Calculated properties

r2SCAN+U predicts that FeRuO4 (iron ruthenium oxide) (space group I41md) has a magnetic moment of 0.00 μB per atom. r2SCAN predicts that Cu2In2O5 (copper indium oxide) (space group Pna21) has a largest atomic moment of 0.65 μB, a magnetisation of 0.00 T and a lead of parallel spins over the best other order of -2 meV per magnetic atom. r2SCAN+rVV10 predicts that NbO4SeF (space group P31) has a volume of 14.9 Å³ per atom. r2SCAN predicts that AcMnN2 (actinium manganese nitride) (space group C2) has a largest atomic moment of 3.18 μB, a magnetisation of 0.00 T and a lead of parallel spins over the best other order of -203 meV per magnetic atom.